DFT results

Ca1 La3 Si8 (P-4m2) / r2SCAN / modulus of rigidity (G): 44 GPa / E: 110 GPa
La1 O1 P1 Zn1 (P4/nmm) / DD-r²SCANH with spin-orbit coupling / energy by which the lowest direct gap exceeds the band gap with the DD-r2SCANH functional: 0.00 eV
Ag1 Mg1 Zr2 (P4mm) / r²SCAN, with independent particles / film extinction coefficient at 193 nm: 1.83 / film refractive index at 193 nm: 1.22 / absorber thickness for OD = 3 at λ = 193 nm: 61 nm
Ge4 Ni4 Pr3 (Immm) / phonons alone in r²SCAN, at 300 K / r2SCAN electron mean free path at 300 K, including any spin-orbit correction: 3.3 nm / r2SCAN electron-phonon resistivity at 300 K, SOC-corrected where applicable: 54.78 uOhm cm
FeSi-type RuSi (P213) / HSE06 / magnetic moment per atom: 0.00 μ_B/atom
Bi4 Cs3 Tl7 (Immm) / r²SCAN+rVV10 / modulus of rigidity (G): 8 GPa / E: 20 GPa
Co2 Fe3 (I4/mmm) / r2SCAN / max. atomic moment: 3.07 Bohr magnetons / μ_0M_s: 2.50 T / magnitude of the spin polarisation P at the Fermi energy: 21 % / lowest energy among non-FM spin configurations, referenced to FM: 181 meV per magnetic atom [experiment: Co0.4Fe0.6 (alloy): saturation magnetisation 2.43 T (film, electrodeposited with boron reducer, annealed at 200 C)]
Au1 Ba8 Bi5 (I-4), (001) face / r²SCAN+rVV10 / specific surface energy: 0.62 J/m^2
ordered GaSb0.75P0.25 (P-43m) / HSE06 / computed bandgap: 0.57 eV
Al4 C2 S1 Se1 (P3m1), (01-13) face / r2SCAN / specific surface energy: 0.88 J/m^2
ZrMn6Si6 (P6/mmm) / r2SCAN / E_form: -0.44 eV atom⁻¹
Bi3 Sb1 Te6 (R3m) / HSE06 / magnetic moment per atom: 0.00 μ_B/atom